Computed values

formula	space group	method	result
tetragonal Co₂KSe₂	I4/mmm	r²SCAN	hole effective mass mh* in the (001) plane 2.0 m0; mh* along c 1.1 m0
K5CuSb2	R-3m	r²SCAN+rVV10	hole effective mass mh* in the (001) plane 3.7 m0; mh* along c 2.3 m0
CsNaCoBr4	P21/m	r²SCAN+U+rVV10	mh* (∥ b) 3.2 m0; hole effective mass at 3° from the a axis 7.4 m0; hole effective mass mh* at 3° from the (001) normal 42 m0
orthorhombic NiVO₉P₂	Pnma	r²SCAN+U	mh* (∥ b) 2.5 m0
C16H20MnN2O18	P-1	r²SCAN+U+rVV10	mh* along c 8.4 m0
triclinic PdAgNa₂F₆	P1	r²SCAN	m*h (6° off [1−11]) 0.99 m0; m*h (16° off [10−1]) 2.8 m0; effective mass of holes at 12° to the b-axis 3.2 m0
tetragonal Mn₂GeSe₄	I-4	r²SCAN+rVV10	hole effective mass mh* in the (001) plane 0.74 m0; mh* along c 3.0 m0
monoclinic C₁₈H₁₄N₂O₂S₂	P2₁/c	r²SCAN+rVV10	hole effective mass at 9° from the a axis 3.9 m0; hole effective mass mh* at 9° from the (001) normal 12 m0
trigonal Tc₂LiRb₃O₈	P-3m1	r²SCAN	hole effective mass mh* in the (001) plane 8.5 m0
monoclinic PuEuBa₂O₆	P2₁/c	r²SCAN	hole effective mass mh* at 9° from the (100) normal 8.9 m0; mh* (∥ b) 11 m0; hole mass 9° off the c-axis 17 m0
monoclinic MnSb₂O₆Te	C2/c	r²SCAN+U	mh* (∥ b) 6.3 m0
rhombohedral BaTl₂Se₂	R-3m	r²SCAN+rVV10	hole effective mass mh* in the (001) plane 0.41 m0; mh* along c 0.39 m0
Cs2B2S7	C2/c	r²SCAN+rVV10	hole effective mass mh* at 11° from the (100) normal 5.5 m0; mh* (∥ b) 8.6 m0; hole mass 11° off the c-axis 9.0 m0
triclinic C₁₄H₁₄N₄O₃	P-1	r²SCAN+rVV10	hole effective mass at 2° from the a axis 5.2 m0; effective mass of holes at 3° to the b-axis 17 m0
tetragonal OsKF₈	P4/nmm	r²SCAN	mh* along c 33 m0
rhombohedral SnZnTl₂F₆	R-3	r²SCAN	hole effective mass mh* in the (001) plane 1.5 m0; mh* along c 2.1 m0